Simulation summary

a free-standing (100) film of 6 cation layers cut from antipolar orthorhombic (Pbca) ZrO2, indexed on a 10.1 × 5.3 × 5.1 Å cell, at -3% biaxial strain, bare
functional: r2SCAN+rVV10
remark: not checked against measurements; it may have no barrier to the lower form; only metastable; the k-mesh can miss a band edge
ionization energy (IE) on the side with the higher vacuum energy: 7.66 eV
E_vac − E_VBM at the surface with the lower E_vac: 7.63 eV
electron affinity (EA) at the higher-vacuum-level face: 3.78 eV
EA (lower-vacuum-level face): 3.75 eV

ordered Ga0.5Al0.5Sb in P-4m2, point defect Mg_i, ordered alloy
functional: r2SCAN+rVV10 with HSE06 band edges
remark: a further charge may be stable; a lower state may be missing; the guest may have taken a host atom's site
lowest thermodynamically stable charge state: 0.00 e

wurtzite AlN in P63mc, Ge on Al's site next to Mg on Al's site, charge -1, spin 1/2, about C1 symmetry, nucleus: N with 3 Al at 1.87 to 1.89 Å and 1 Ge at 2.00 Å, 2.0 Å from the atom with the most spin
functional: HSE06
remark: this charge is never the stable one
p contribution to the site's PAW-sphere spin magnetisation: 0.070 electrons

α-cristobalite SiO2(101) with 4.9 Q3 silanols (single Si-OH) per nm², reaction O-H* + BCl3 → O-BCl2* + HCl (first ligand exchange), surface cell area 1.63 nm²
functional: transition-state theory on rev-vdW-DF2//r2SCAN+rVV10
remark: r2SCAN+rVV10 missed its lab check on barriers; a lower path may exist; other bonds change too
log10 of the rate coefficient in s⁻¹ for crossing the barrier out of the adsorbed state at 100 °C: 7.7
log10 of the rate coefficient in s⁻¹ for crossing the barrier out of the adsorbed state at 200 °C: 8.7

gaseous BClI, name: chloroiodoboron
functional: binary-encounter-Bethe (BEB) theory on G0W0 levels//ωB97X-D3(BJ)
remark: not checked against measurements
total EI cross section (70 eV): 10.6 Å²
total EI cross section (100 eV): 9.83 Å²
total EI cross section (200 eV): 7.28 Å²
total EI cross section (500 eV): 4.05 Å²
total EI cross section (1000 eV): 2.40 Å²

W in Im-3m, ordered alloy with Li on 1 of 16 W sites, neutral W15Li cell of symmetry Pm-3m, in tension along [100], other stresses relaxed
functional: RPBE
remark: not checked against measurements; earlier instabilities weren't tested
ideal tensile strength (first maximum of the true stress): 24.1 GPa
engineering strain corresponding to the ideal tensile strength: 15 %
Δσ_ideal/σ_ideal(pure host): -12.0 %

bare GaN(10-10), band of the skeletal bend at N bonded to two C, Ga and Hf (mixed with the skeletal bend at Ga bonded to four N; one mode per cell) at the reacting site after the step Hf(NMe2)4 → Hf(NMe2)3* + NMe2*, 1.0 nm² supercell
functional: PBEsol
remark: not checked against measurements; the product may have lower forms; rough, from few k-points
infrared intensity per cell, sum of the two in-plane polarizations: 54 km/mol

(100) surface of LiF, ligand transfer F* + HI → I* + HF, which hands I to a top Li atom (originally bonded to 5 F), surface unit cell of 1.18 nm²
functional: ωB97M-V//r2SCAN+rVV10
remark: not checked against measurements
adsorption energy of the reactant in the initial state, negative when bound: -0.17 eV

gaseous TaF4(NiPr2), name: (diisopropylamido)tetrafluorotantalum
functional: binary-encounter-Bethe (BEB) theory on Hartree-Fock orbitals with an ωB97M-V threshold
remark: not checked against measurements
maximum total ionisation cross section by electron impact: 22.9 Å²
electron ionization (EI) cross-section peak energy: 92 eV

amorphous In-Zn oxide (In:Zn = 5:1), O atom (bonded to 3 In and 1 Zn; 3.28 Å from the defect) at interstitial H (charge -1; as a hydroxyl; nearest metals Zn at 2.3 Å, Zn at 2.6 Å, In at 2.7 Å, In at 2.7 Å and In at 3.0 Å)
functional: HSE06 on r2SCAN geometries
remark: such values missed their lab check; a learned potential made the glass; it may ionize in a larger cell; metals trap two of the electrons, and in HSE06 such forms are almost never as stable as charge +1; includes a lasting rearrangement of the glass; the sign means little, as η is near 1
C_Q(¹⁷O): 1.36 MHz

the reaction Rh(CH2CHCH2)* → Rh* + CH2CHCH2* on Si-terminated MnP-type RhSi(011) (axes b < a < c) precovered with 15.2 Si per nm², 1.58 nm² cell
functional: rev-vdW-DF2
remark: this method missed its lab check on clean surfaces' barriers; the saddle has no imaginary mode on a rigid slab; the surface itself rearranges; the clean surface's value is doubtful
transition-state destabilization relative to the clean surface, both energies referenced to the gas (positive = less stable): -1.19 eV

the reaction AlH(CH3)2* → Al(CH3)2* + H* on Al/Ni-terminated NiAl(110) precovered with 7.5 Cl per nm², 0.94 nm² cell
functional: rev-vdW-DF2
remark: this method puts whole depositions too far uphill; the layer rearranges into a higher form than its reference, and a lower one may exist
reaction energy E_rxn, non-interacting separate adsorbates: -0.22 eV